At the r2SCAN+rVV10 level, orthorhombic barium gallium titanium sulfide (Ba2GaTiS5) (Cmc21) shows a minimum Ga–S interatomic distance of 2.22 Å, a minimum Ti–S interatomic distance of 2.33 Å and a minimum Ba–S interatomic distance of 3.11 Å.

According to r2SCAN, tetragonal sodium barium oxide (Na6BaO4) (P42/nmc) has a minimum Na–O interatomic distance of 2.32 Å and a minimum Ba–O interatomic distance of 2.52 Å.

At the r2SCAN level, hexagonal hafnium silver arsenide (Hf6AgAs2) (P-62m) shows a minimum Hf–Ag interatomic distance of 2.69 Å and a minimum Hf–As interatomic distance of 2.79 Å.

According to r2SCAN+rVV10, NaTlCaCl4 (Imma) has a minimum Ca–Cl interatomic distance of 2.70 Å, a minimum Na–Cl interatomic distance of 2.75 Å and a minimum Tl–Cl interatomic distance of 3.02 Å.

According to r2SCAN+rVV10, hexagonal lanthanum palladium telluride (La6PdTe2) (P-62m) has a minimum La–Pd interatomic distance of 2.99 Å and a minimum La–Te interatomic distance of 3.36 Å.

According to r2SCAN, tetragonal magnesium cobalt phosphide (MgCo2P2) (I4/mmm) has a minimum Co–P interatomic distance of 2.20 Å and a minimum Mg–P interatomic distance of 2.89 Å.

At the r2SCAN level, Ni6Zn5Ge (Cmmm) shows a minimum Ni–Ge interatomic distance of 2.42 Å and a minimum Ni–Zn interatomic distance of 2.43 Å.

At the r2SCAN level, cubic Sc-Rh-Cu compound ScRhCu4 (F-43m) shows a nearest-neighbour Cu–Cu distance of 2.40 Å, a minimum Rh–Cu interatomic distance of 2.82 Å and a minimum Sc–Cu interatomic distance of 2.83 Å.

At the r2SCAN level, tetragonal lanthanum scandium iridium silicide (La2ScIr4Si3) (P-4m2) shows a minimum Ir–Si interatomic distance of 2.43 Å, a minimum Sc–Ir interatomic distance of 2.62 Å and a minimum La–Ir interatomic distance of 3.16 Å.

At the r2SCAN level, cubic Y6Al2CO (Fm-3m) shows a minimum Y–C interatomic distance of 2.39 Å, a minimum Y–O interatomic distance of 2.41 Å and a minimum Y–Al interatomic distance of 3.39 Å.

According to r2SCAN, cubic chromium iron ruthenium germanide (CrFeRuGe) (F-43m) has a minimum Cr–Fe interatomic distance of 2.53 Å, a minimum Cr–Ru interatomic distance of 2.53 Å and a minimum Fe–Ge interatomic distance of 2.53 Å.

At the r2SCAN level, tetragonal Ba-Pd-Zn-Sn compound Ba2PdZn3Sn4 (P-4m2) shows a minimum Zn–Sn interatomic distance of 2.72 Å, a minimum Pd–Sn interatomic distance of 2.73 Å and a minimum Ba–Pd interatomic distance of 3.61 Å.

At the r2SCAN+rVV10 level, orthorhombic Sc(SeH)Se (Pmn21) shows a minimum H–Se interatomic distance of 1.47 Å and a minimum Sc–Se interatomic distance of 2.66 Å.

According to r2SCAN+rVV10, triclinic C8H8N4S (P-1) has a minimum H–N interatomic distance of 1.02 Å, a minimum C–H interatomic distance of 1.08 Å, a minimum C–N interatomic distance of 1.32 Å, a nearest-neighbour C–C distance of 1.39 Å and a minimum C–S interatomic distance of 1.67 Å.

At the r2SCAN level, orthorhombic lanthanum gold germanide (La2Au3Ge5) (Ibam) shows a minimum Au–Ge interatomic distance of 2.50 Å and a minimum La–Ge interatomic distance of 3.31 Å.

At the r2SCAN+rVV10 level, monoclinic Ag5Te2Se2 (C2/m) shows a minimum Ag–Se interatomic distance of 2.61 Å and a nearest-neighbour Te–Te distance of 2.75 Å.

At the r2SCAN level, tetragonal Sr-Sc-Sn compound SrScSn (P4/nmm) shows a minimum Sc–Sn interatomic distance of 3.04 Å and a minimum Sr–Sn interatomic distance of 3.51 Å.

At the r2SCAN level, orthorhombic Zr-Pt compound ZrPt2 (Pnma) shows a minimum Zr–Pt interatomic distance of 2.79 Å.

According to r2SCAN+U+rVV10, rhombohedral thallium strontium vanadium chloride (Tl2SrVCl6) (R-3) has a minimum V–Cl interatomic distance of 2.49 Å, a minimum Sr–Cl interatomic distance of 2.84 Å and a minimum Tl–Cl interatomic distance of 3.19 Å.

At the r2SCAN level, tetragonal Ag-Au-Zn compound AgAu7Zn2 (I4/mmm) shows a minimum Au–Zn interatomic distance of 2.65 Å and a minimum Ag–Au interatomic distance of 2.80 Å.

According to r2SCAN, triclinic Pd-Pt-In compound Pd3PtIn (P-1) has a nearest-neighbour Pt–Pt distance of 2.75 Å, a nearest-neighbour Pd–Pd distance of 2.77 Å and a minimum Pd–In interatomic distance of 2.79 Å.

At the r2SCAN+U level, triclinic zinc molybdenum oxide (ZnMo2O4) (P1) shows a minimum Zn–O interatomic distance of 1.86 Å and a minimum Mo–O interatomic distance of 2.10 Å.

At the r2SCAN level, orthorhombic niobium copper silicide (Nb3Cu4Si4) (Immm) shows a minimum Cu–Si interatomic distance of 2.29 Å and a minimum Nb–Si interatomic distance of 2.68 Å.

According to r2SCAN+rVV10, hexagonal Ba7At2Cl12 (P-6) has a minimum Ba–Cl interatomic distance of 3.02 Å and a minimum Ba–At interatomic distance of 3.85 Å.

At the r2SCAN level, monoclinic La-Y-Co compound La2YCo2 (C2/c) shows a nearest-neighbour Co–Co distance of 2.30 Å, a minimum La–Co interatomic distance of 2.42 Å and a minimum Y–Co interatomic distance of 2.75 Å.

According to r2SCAN, cubic barium palladium germanide (Ba5Pd6Ge6) (Im-3m) has a nearest-neighbour Ge–Ge distance of 2.50 Å, a minimum Pd–Ge interatomic distance of 2.66 Å, a minimum Ba–Pd interatomic distance of 3.32 Å and a minimum Ba–Ge interatomic distance of 3.44 Å.

At the r2SCAN level, orthorhombic Ca-La-Mg compound Ca2La2Mg3 (Cmmm) shows a minimum Ca–Mg interatomic distance of 3.43 Å and a minimum La–Mg interatomic distance of 3.44 Å.

According to r2SCAN, tetragonal Co-Pt-Zn compound CoPt2Zn (I4/mmm) has a minimum Co–Pt interatomic distance of 2.66 Å and a minimum Pt–Zn interatomic distance of 2.66 Å.

At the r2SCAN+U level, monoclinic strontium cobalt plutonium oxide (SrCoPuO5) (C2/c) shows a minimum Co–O interatomic distance of 1.94 Å, a minimum Pu–O interatomic distance of 2.01 Å and a minimum Sr–O interatomic distance of 2.44 Å.

According to r2SCAN, Pt2AuGa2 (P4/mbm) has a minimum Pt–Ga interatomic distance of 2.55 Å and a nearest-neighbour Au–Au distance of 2.83 Å.

At the r2SCAN+rVV10 level, monoclinic Sc6Bi3Sb2Te (C2/m) shows a minimum Sc–Sb interatomic distance of 2.92 Å, a minimum Sc–Bi interatomic distance of 2.94 Å and a minimum Sc–Te interatomic distance of 2.98 Å.

At the r2SCAN+U level, orthorhombic magnesium nickel vanadium oxide (Mg14NiVO16) (Pmmm) shows a minimum Mg–O interatomic distance of 2.07 Å, a minimum Ni–O interatomic distance of 2.07 Å and a minimum V–O interatomic distance of 2.11 Å.